HSE12s run on LaCoNi in P-6m2, hexagonal finished: DOS within ~0.4 eV of E_F = 0.503 states/eV per atom
HSE run on Ca₂Pd₃Si in R-3m, rhombohedral finished: DOS within ~0.4 eV of E_F = 0.241 states/eV per atom
r2SCAN+rVV10 run on CdSn₇O₈ in P4mm, tetragonal, antimony dopant on a tin site (Sb_Sn) (site 1 of 7), 1 in 14 finished: DOS within ~0.4 eV of E_F = 0.137 states/eV per atom
HSE run on Zr₃Nb₂MoN₆ in P-6m2, hexagonal, neutral nitrogen monovacancy (V_N) (site 2 of 3), 48-atom cell finished: DOS within ~0.4 eV of E_F = 0.350 states/eV per atom
r²SCAN run on Sc3CoIn in P63/mmc, Rh substituting for Co, 1 in 6 finished: DOS within ~0.4 eV of E_F = 0.768 states/eV per atom
r²SCAN run on Cr3Si-type Mo₃Al, silicon dopant on an aluminum site (Si_Al), 1 in 8 finished: DOS within ~0.4 eV of E_F = 0.439 states/eV per atom
HSE run on WSi₂C₃ in P3m1, trigonal, neutral carbon monovacancy (V_C) (next to 4 Si), 24-atom cell finished: DOS within ~0.4 eV of E_F = 0.238 states/eV per atom
SCAN run on ordered Hf₀.₅Ti₀.₅Br₃ in P-31m, trigonal finished: DOS within ~0.4 eV of E_F = 0.417 states/eV per atom, DOS spin polarization near E_F = 68.54 %
r²SCAN run on WMo₂CrN₄ in P3m1, trigonal finished: DOS within ~0.4 eV of E_F = 0.471 states/eV per atom
GGA-PBEsol run on TaCo₄Cu in F-43m, cubic, iron dopant on a copper site (Fe_Cu), 1 in 4 finished: DOS within ~0.4 eV of E_F = 1.262 states/eV per atom, DOS spin polarization near E_F = -46.91 %, net spin magnetic moment per cell = 14.27 μ_B, maximum spin magnetic moment on a single atom = 2.682 μ_B
BEEF-vdW run on Ta₂VSi₂ in P4/mbm, tetragonal finished: DOS within ~0.4 eV of E_F = 0.641 states/eV per atom
HSE run on PdZn7 in Fm-3m, Li substituting for Pd, 1 in 4 finished: DOS within ~0.4 eV of E_F = 0.255 states/eV per atom
HSE run on Ni4AuS8 in F-43m finished: DOS within ~0.4 eV of E_F = 0.393 states/eV per atom
GGA-PBEsol run on IrNi2AgO6 in R3, Co substituting for Ni (3-fold site), 12.5% Co finished: DOS within ~0.4 eV of E_F = 0.718 states/eV per atom, DOS spin polarization near E_F = -12.94 %, net spin magnetic moment per cell = 5.131 μ_B, maximum spin magnetic moment on a single atom = 2.046 μ_B
SOGGA run on Mg2ScCu in C2/m, Cd substituting for Mg (12-fold site), 1 in 16 finished: DOS within ~0.4 eV of E_F = 0.679 states/eV per atom
MGGAC run on Mg4Bi3 in I-43d, neutral Mg vacancy, 28-atom cell finished: DOS within ~0.4 eV of E_F = 0.555 states/eV per atom
r²SCAN run on Y₆GeP₂Se₃ in P-1, triclinic finished: DOS within ~0.4 eV of E_F = 0.275 states/eV per atom
DFT-LDA run on MoAl5 in P6322 finished: DOS within ~0.4 eV of E_F = 0.207 states/eV per atom
WC run on BaAgZn2 in R-3m, neutral N interstitial, 32-atom cell finished: DOS within ~0.4 eV of E_F = 0.534 states/eV per atom
rev-vdW-DF2 run on CaZrIr₄Si₄ in P4/mmm, tetragonal finished: DOS within ~0.4 eV of E_F = 0.311 states/eV per atom
r2SCAN+rVV10 run on Co₆HfZr₂Si₆ in I4/mmm, tetragonal, nickel dopant on a cobalt site (Ni_Co) (site 2 of 2), 16.7% Ni finished: DOS within ~0.4 eV of E_F = 0.458 states/eV per atom, DOS spin polarization near E_F = 0.27 %, net spin magnetic moment per cell = 1.376 μ_B, maximum spin magnetic moment on a single atom = 0.960 μ_B
HSE run on ZrTi2Pt9 in P4/mmm (remark: doubtful: the average over energy may be far from the value at the Fermi level itself, and can even change the other way) finished: DOS within ~0.4 eV of E_F = 0.287 states/eV per atom
GGA-PBEsol run on trimanganese silicide in Fm-3m, cubic, neutral silicon monovacancy (V_Si), 32-atom cell (remark: doubtful: the cells may be in different spin or electronic states, so their differences needn't come from the stated change) finished: DOS within ~0.4 eV of E_F = 0.958 states/eV per atom, DOS spin polarization near E_F = -47.19 %, net spin magnetic moment per cell = 3.443 μ_B, maximum spin magnetic moment on a single atom = 2.011 μ_B
HSE12 run on Pd₄Ag₃Te in I4/mmm, tetragonal, neutral antisite silver on the palladium sublattice (Ag_Pd), 32-atom cell finished: DOS within ~0.4 eV of E_F = 0.303 states/eV per atom